DFT results

compound  symmetry  theory  remark  magnetic moment per atom [Bohr magnetons per atom]
CuAl2-type Mn$_{2}$B  -  r²SCAN  -  0.0
LaPtSb3  Pbcm  r²SCAN  -  0.0
NaBa$_{2}$GaSe$_{4}$  Pnma  r²SCAN  -  0.0
GeTe2Se2S6O18F6  P-1  r2SCAN+D4  -  0.0
YGa$_{2}$  P6/mmm  r²SCAN  -  0.0
Er3Al5O12  Ia-3d  PBE0  4f moments left out  0.0
ZnBe2Te3  Cc  r²SCAN  -  0.0
Zr$_{2}$TiB$_{6}$  P6/mmm  r²SCAN  -  0.0
Sb$_{2}$O(SO$_{4}$)$_{2}$  C2  GGA-PBEsol  -  0.0
YAsO$_{3}$  C2/c  r2SCAN+rVV10  -  0.0
La$_{6}$MgIn  P4/mmm  r²SCAN  -  0.1
MoB$_{2}$  R$\bar{3}$m  optB86b-vdW  -  0.0
GdW2O6N  Pa-3  r²SCAN  the magnetic order is undecided  0.7
HgBe$_{4}$Te$_{5}$  I$\bar{4}$m2  r²SCAN  -  0.0
Cs$_{2}$PbO$_{3}$  Cmcm  HSE06+D3  -  0.0
La$_{15}$Al$_{15}$HfSnO$_{48}$  R3  r²SCAN  -  0.0